DFT results

compound, case, theory, remark, result
α-cristobalite SiO2(101) with 4.9 single silanols per nm², "reaction Ge-O-H* + SiMe3(NMe2) → Ge-O-SiMe3* + HNMe2 (next cycle's ligand exchange; following O-H* + GeCl4 → O-GeCl3* + HCl and then O-GeCl3* + H2O → O-GeCl2(OH)* + HCl and then O-GeCl2(OH)* + H2O → O-GeCl(OH)2* + HCl and then O-GeCl(OH)2* + H2O → O-Ge(OH)3* + HCl; the grafted Ge is bonded to one O of the surface), 1.63 nm² cell", RPBE//r2SCAN+rVV10, r2SCAN+rVV10 missed its lab check on barriers, reaction barrier with respect to the adsorbed initial state 0.70 eV; transition state energy E_TS referenced to the non-interacting reactants 0.69 eV; reverse activation energy relative to the adsorbed products 1.04 eV
(111) surface of germanium with one H atop every top-layer Ge atom, "etch step (*Ge)3GeI + I2(g) → (*Ge)2GeI2 + *GeI (I2 breaking the Ge-Ge back bond), 1.25 nm² cell", rev-vdW-DF2//r2SCAN+rVV10, r2SCAN+rVV10 missed its lab check on barriers; a lower path may exist; other bonds change too, "energy barrier from the adsorbed state 1.75 eV; apparent activation barrier relative to the separated reactants 1.31 eV; overall barrier height, max(E_j − E_i) for state j after state i 1.75 eV"
Si(111):H (1 H per top Si), "etch step H(g) → H (on the site's neighbour Si), with none of the surface's bonds parted (the first reaction of H• near the Ge-Si back bond of (*Si)GeH2(OH)), 1.15 nm² cell", r2SCAN+rVV10, this method missed its lab check on barriers; another bond may react more easily; no saddle was found; semilocal DFT tends to lower or remove radicals' barriers; the barrier from the intact adsorbed state is unknown, energy barrier measured from the path's initial state 0.00 eV